Simulation summary

## HfTiSn2S4Se4 (space group P1)
vdW-DF3-opt2 results
formation energy: -0.87 eV/atom

## hexagonal VCaB4 (space group P6/mmm)
DFT (r2SCAN) results
formation energy: -0.52 eV/atom

## trigonal InGa2PBi2 (space group P3m1)
r2SCAN+D3(BJ) results
remark: doubtful: it includes the strain energy of another functional's geometry
formation energy: -0.01 eV/atom

## rhombohedral TiCdN2 (space group R-3m)
DFT (PBEsol) results
formation energy: -0.65 eV/atom